Formula	Symmetry	Functional	Surface energy γ [J m-2]
Rh7Lu4Ge6 (211) surface	Im-3m	r2SCAN	1.75
UTh2Sm2O10 (01-15) surface	R-3m	r2SCAN	0.91